Calculated properties

DFT-PBEsol gives Ga<sub>4</sub>PAsBi<sub>2</sub> [Cm] a formation energy of -0.06 eV per atom. PET-OMat-S (machine-learned potential) predicts that Ag<sub>2</sub>CuSn [Pm] has a formation energy of 0.04 eV per atom. LAK predicts that PtAg<sub>4</sub> [R-3m] (remark: doubtful: it includes the strain energy of another functional's geometry) has a formation energy of 0.07 eV per atom. SevenNet-l3i5 (machine-learned potential) predicts that Sn4TeSSe2 [P4/mmm] (2 + 2 superlattice) has a formation energy of -0.37 eV per atom. PET-OMAD-S+D3(BJ) (machine-learned potential) gives HfSi<sub>2</sub>C<sub>3</sub> [P6<sub>3</sub>mc] a formation energy of -0.07 eV per atom. DFT-PBE predicts that PdPtGeSi [Pmn2<sub>1</sub>] ((2,2) superlattice) has a formation energy of -0.53 eV per atom. DFT (LDA) gives InSc<sub>2</sub>AlO<sub>6</sub> [R3] a formation energy of -3.27 eV per atom. PET-MAD-S 1.6+D3(BJ) (machine-learned potential) predicts that CdMg<sub>3</sub>Se<sub>2</sub>S<sub>2</sub> [Cm] ((1,1) superlattice) has a formation energy of -1.39 eV per atom. DFT-PBEsol gives ordered AgGaSe0.5S0.5Te [P3m1, trigonal] (m/n superlattice, m = 1, n = 1) a formation energy of -0.16 eV per atom. DFT-PBE predicts that Ni2In-type MnNiGe has a formation energy of -0.22 eV per atom. DFT-PBEsol predicts that Zn<sub>2</sub>PI [R3m] has a formation energy of -0.33 eV per atom. DFT-PBEsol predicts that Mn<sub>2</sub>FePdNi<sub>4</sub> [P-4m2] ((1,1) superlattice) has a formation energy of 0.01 eV per atom.